Calculated properties

When the reaction [C5H14NSi]* + HfI4 → I* + [C5H14NSi]HfI3* at a full inhibitor layer of (dimethylamino)trimethylsilane (bound by SiMe3(NMe2) → SiC5H14N* + ½ H2; 2.0 per nm²) on bare W(110) slab (1.48 nm² cell, gas at 10 Pa) is calculated with transition-state theory on r²SCAN+rVV10 (remark: not checked against measurements; the top may be a constrained point on the way into the layer; with estimated vibrations), the log10 of the attempt frequency for reaction from the adsorbed state in s⁻¹ at 250 °C is 12.1 and the log10 of the rate constant from the adsorbed state in s⁻¹ at 250 °C is 2.2.